B4 ZnO, Co_Zn, charge +1, spin 2, about Cs symmetry, nucleus: Zn with 4 O at 1.96 to 2.02 Å, 3.24 Å from the atom with the most spin; r2SCAN on HSE06 geometries (remark: the isotropic part lacks core polarization); isotropic part of the zinc-67 hyperfine coupling: 0.36 MHz; b(⁶⁷Zn) (hyperfine convention A∥ = a + 2b): 0.35 MHz
InGaZnO₄ (P2/m), Tc atom occupying a Ga lattice site, Ga and Zn ordered in rows, charge +2, spin 1, about Cs symmetry, nucleus: Zn with 4 O at 1.93 to 2.05 Å, 3.29 Å from the atom with the most spin, mean of 2 alike; HSE (remark: the isotropic part lacks core polarization); isotropic part of the zinc-67 hyperfine coupling: 3.69 MHz; b(⁶⁷Zn) (hyperfine convention A∥ = a + 2b): 0.24 MHz